Calculated properties

MACE-MPA-0 (machine-learned potential) run on rhombohedral Sb (space group R-3m), +0.5% uniaxial strain along [1-100] (remark: doubtful: it relaxed to a cell whose proportions differ from the given one's by over 8%) finished: energy relative to the unstrained cell = 0.117 meV/atom, uniaxial stress, positive in tension = 0.225 GPa
DFT (PBEsol) run on BNO4 (space group I-4) (remark: without LO-TO splitting) finished: highest zone-center phonon = 981 cm⁻¹